Crystal; Space group; Functional; Result
Cs3Al2P3; P2_1/m; r²SCAN+rVV10 shifted to the HSE06 gap; "refractive index at 589 nm nearly normal to the bc plane 2.66; n (λ = 589 nm, E at 4° to c) 2.81; index of refraction along b at a wavelength of 589 nm 2.83"
NaLi2BiBr6; R3; r²SCAN shifted to the HSE06 gap with spin–orbit coupling; "index of refraction at 589 nm for light polarized perpendicular to the c-axis 2.22; refractive index for 589 nm light polarised parallel to the c-axis 2.18"
BaBe2Cl6; C2/c; r²SCAN+rVV10 shifted to the HSE06 gap; "refractive index at 589 nm in a direction 28° from the a axis 1.70; n (λ = 589 nm, E at 20° to c) 1.71; index of refraction along b at a wavelength of 589 nm 1.72"
SOCl2; P2_1/c; r²SCAN+rVV10 shifted to the HSE06 gap; "n (λ = 589 nm, E at 23° to c) 1.70; index of refraction along b at a wavelength of 589 nm 1.98; refractive index at 589 nm in a direction 13° from the a axis 2.00"